{"compound": "La₂Pd₃Zn₆", "space_group": "P31m, trigonal", "system": "neutral missing La atom (VLa), 33-atom cell", "method": "HSE", "DOS within ~0.4 eV of EF [states/eV per atom]": 0.405}
{"compound": "MgTi2Pt2CuZn2", "space_group": "P-4m2", "system": "neutral Pt vacancy (8-fold site), 32-atom cell", "method": "HSE", "DOS within ~0.4 eV of EF [states/eV per atom]": 0.432}
{"compound": "Ba2YPd3Sb4", "space_group": "C222", "system": "Pb substituting for Sb (site 2 of 3), 1 in 12", "method": "HSE", "DOS within ~0.4 eV of EF [states/eV per atom]": 0.329}
{"compound": "VPd₂Cu", "space_group": "Cmmm, orthorhombic", "method": "LDA (VWN)", "DOS within ~0.4 eV of EF [states/eV per atom]": 0.877}
{"compound": "Pt₅S₃Se₅Te₂", "space_group": "P3m1, trigonal", "method": "r²SCAN+D3(BJ)", "DOS within ~0.4 eV of EF [states/eV per atom]": 0.226}
{"compound": "TaRuCu₂", "space_group": "I4/mmm, tetragonal", "system": "Mo atom occupying a Ru lattice site (MoRu), 1 in 9", "method": "GGA-PBEsol", "DOS within ~0.4 eV of EF [states/eV per atom]": 0.428}
{"compound": "T′-La₂CuO₄", "space_group": "I4/mmm, tetragonal", "system": "Nb atom occupying a Cu lattice site (NbCu), 1 in 5", "method": "GGA-PBEsol", "DOS within ~0.4 eV of EF [states/eV per atom]": 0.156}
{"compound": "MnNiS4", "space_group": "Imma", "method": "LDA", "remark": "not the ground state", "DOS within ~0.4 eV of EF [states/eV per atom]": 0.489, "spin polarization P close to the Fermi level [%]": -16.39, "maximum spin magnetic moment on a single atom [Bohr magnetons]": 2.557}
{"compound": "Ni₃Ge", "space_group": "P6₃/mmc, hexagonal", "system": "neutral antisite Ni on the Ge sublattice (NiGe), 24-atom cell", "method": "r²SCAN+rVV10", "DOS within ~0.4 eV of EF [states/eV per atom]": 1.012, "spin polarization P close to the Fermi level [%]": -30.15, "maximum spin magnetic moment on a single atom [Bohr magnetons]": 0.750}
{"compound": "Pd₉AuSn₂", "space_group": "P4/mmm, tetragonal", "system": "neutral missing Sn atom (VSn), 24-atom cell", "method": "GGA-PBEsol", "DOS within ~0.4 eV of EF [states/eV per atom]": 0.923}
{"compound": "Pd₂CuAl₄", "space_group": "P4/mmm, tetragonal", "method": "HISS", "DOS within ~0.4 eV of EF [states/eV per atom]": 0.247}
{"compound": "NbW₃S₃Se₅", "space_group": "Pm, monoclinic", "system": "neutral missing S atom (VS) (site 3 of 3), 24-atom cell", "method": "HSE12s", "remark": "doubtful: the k-mesh, or the interpolation on it, may be too coarse", "DOS within ~0.4 eV of EF [states/eV per atom]": 0.220}